Calculated properties

At the DFT (PBEsol) level, the (100) surface of CoAg3Cu2 (C2/m) (8.2 Å film) shows a surface energy per unit area of 1.40 J/m^2.
According to r2SCAN meta-GGA, the (11-20) surface of Rb2KAt3 (P-3m1) (7.8 Å film) has a surface energy per unit area of 0.18 J/m^2.
According to WC, an Ir-for-Co substitution in monoclinic Co$_2$NiAgAl$_4$ (C2/m) (sublattice concentration 1/8) has a N(E) within ~0.4 eV of E$_F$ of 0.460 states/eV per atom.
At the r2SCAN+D3(BJ) level, Rh substituting for Te in InSiTe3 (P-31m) (5.56% Rh) shows a mean dopant–nearest-neighbour distance of 2.273 Å and a relative change in mean atomic volume of -4.025 %.
As measured, bulk PbSnS2 (Pnma) has an optical gap of 1.05 eV. At the GW (G0W0@r2SCAN) level, a nanosheet of monoclinic PbSnS$_2$ (P2$_1$/c) (number of layers: 3) shows a calculated band-gap energy of 1.80 eV.
According to DFT (PBEsol), triclinic In$_8$PoS$_7$Se$_4$ (P1) (middle dopant–dopant configuration) has a binding energy E$_b$ of the defect pair (negative for attraction) of 0.013 eV.
At the HSE06 hybrid DFT level, a sheet of CaGe2As2 (R-3m) (1 layer) shows a calculated minimum direct band gap of 1.614 eV.
At the DFT (PBEsol) level, Mg2InAsN4 (Pmn21) shows a θ$_D$ from the mean sound velocity of 537.3 K.